DFT results

pristine In$_{0.5}$Ga$_{0.5}$As (110) facet, surface As atom (bonded to 2 Ga and In, and to F of the adsorbate; 0.7 Å below the adsorbate-free surface's top heavy atom) beside reacted SF6 (split into F3S (with no bond to the surface), F (on In), F (on As) and F (on Ga)), at a coverage of 0.69/nm² by r2SCAN on r2SCAN+rVV10 geometries (remark: the alloy is an ordered stand-in; other products may be lower) → ground-state q$_{Bader}$(As) 0.06 e, Bader charge on core-ionised As, counting the hole's positive charge 0.04 e
zinc blende GaAs (space group F-43m, no. 216), B–vacancy defect pair ($\mathrm{B_{Ga}}$–$\mathrm{v_{As}}$), q = +3 by r2SCAN → mean Bader charge per atom for 3 As atoms lying 2.7 Å from the defect center -0.52 e, mean Bader charge per atom for 3 Ga atoms lying 3.8 Å from the defect center 0.62 e, mean Bader charge per atom for 6 Ga atoms lying 4.0 Å from the defect center 0.68 e, mean Bader charge per atom for 2 As atoms lying 4.3 Å from the defect center -0.65 e, mean Bader charge per atom for 3 Ga atoms lying 4.8 Å from the defect center 0.66 e